* HfSiO4 [I41/amd], Ti on Hf's site, charge -2, spin 1, about Cs symmetry, nucleus: O with 1 Si at 1.59 Å, 1 Hf at 2.00 Å and 1 Ti at 2.71 Å, 2.71 Å from the atom with the most spin: r2SCAN on HSE06 geometries quadrupole coupling eQVzz/h of ¹⁷O -3.45 MHz, net spin on the atom (in its Voronoi cell) 0.029 electrons
* a Si dangling bond (backed by one Ge, one O and one Si) near the interface of HfO2/SiO2 on Si0.5Ge0.5(001) strained to Si, 0.7 Å into the Si0.5Ge0.5 from interface 1, the upper (001) face of Si0.5Ge0.5 against SiO2, total charge 0, reaction: Si-H → H in one of that atom's back bonds: r2SCAN (remark: one path at one site in one model; the end is hardly a minimum; the same calculation in HSE06 missed its lab check) reverse barrier 0.01 eV, reaction energy (final less initial state) 2.10 eV
* SiC [P63mc], Ta on Si's site at the Si core of the basal 90° Shockley partial, 4H polytype, Burgers vector 1/3⟨1-100⟩, line along ⟨11-20⟩, glide plane (0001), core structure: glide set, with the single-period reconstruction, one defect per 12.3 Å of line: r2SCAN (remark: this method missed its lab check in Si) binding energy to the dislocation (positive if they attract, Fermi level 0.51 eV above the valence band) 0.83 eV, binding energy to the dislocation (positive if they attract, Fermi level 2.07 eV above the valence band) 1.56 eV
* bare Mo(110) surface, Ru atom (bonded to 7 C, and to 3 Mo of the surface) of intact adsorbed (2,4-dimethylpentadienyl)(ethylcyclopentadienyl)ruthenium, adsorbed at an areal density of 0.89/nm²: PBEsol ΔSCF on r2SCAN+rVV10 geometries (remark: not checked against measurements; partly dissociated, with a bond stretched by over 18%; less sure for a transition metal in a compound) core-level Ru 3d5/2 binding-energy shift (relative to Ru bonded to 10 C in gaseous Ru(EtCp)(dmpd), after adding the adsorbate-free surface's work function) -0.91 eV
* hydroxylated (001) face of monoclinic-phase HfO2 bearing 7.6 bridging OH groups per square nanometer, Hf atom (in Cl2Hf; bonded to 2 Cl, and to 3 O of the surface) of the adsorbed product of the step O-H* + O-HfCl3* → (O)2HfCl2* + HCl (earlier: HfCl4 binds at O-H and loses Cl as HCl), adsorbed at an areal density of 0.95/nm²: HSE06 ΔSCF on r2SCAN+rVV10 geometries (remark: its lab check passed, but had no case like this; the product may have lower forms; less sure for a transition metal in a compound) core-level Hf 4f7/2 binding-energy shift (relative to the substrate's own line) 0.26 eV
* one Pd dopant at a first-layer W lattice site of the W(110) slab: rev-vdW-DF2 (remark: this method missed its lab check on pure metals) substitution energy (Pd taken from solid Pd, W returned to solid W) -0.32 eV, segregation energy (from the like site 4.4 Å deep, negative if this site is favored) -1.52 eV
* a-InGaZnO4 dosed with 6.0 HF per nm², starting from the bare surface, recoil ejection of F from the surface, kick along the outward normal to F, 1 F-Zn and 1 F-In bonds to the surface, 0.38 Å below the highest atom, 1.16 nm² cell at 0 K, one trajectory at 6.129 eV recoil: r2SCAN molecular dynamics (remark: the fragment may still share charge with the slab where its flight was stopped; a learned potential made the glass) rise of the F (at 65.42 fs) 3.53 Å
* GaN (10-10) surface, bare before adsorption, with 18.3 × 10¹⁴ H atoms/cm² adsorbed, 0.99 nm² surface cell: HSE06//r2SCAN+rVV10 (remark: a rebuilt layer, which a real surface needn't reach) highest occupied level of the slab's upper half (relative to vacuum) -7.30 eV, lowest unoccupied level of the slab's upper half (relative to vacuum) -2.58 eV